Calculated properties

According to r2SCAN+rVV10, the reaction Zn-O + H2 → Zn-H + H-O of one molecule with one Zn-O bond in a-InGaZnO4 (at one 2.06 Å bond picked as typical, with the attacked Zn bonded to 5 O, and the leaving O to 2 Zn and 2 In at angles of 84°, 115° and 138° to the bond, in the product) (remark: a learned potential made the glass; other bonds change too; reducing the cations instead may be far more favourable) has a distance from the attacked Zn to the leaving O of 2.81 Å, a distance from the attacked Zn to the molecule's attacking H of 1.62 Å, a distance from the molecule's attacking H to the transferred H of 1.28 Å and a distance from the leaving O to the transferred H of 1.00 Å.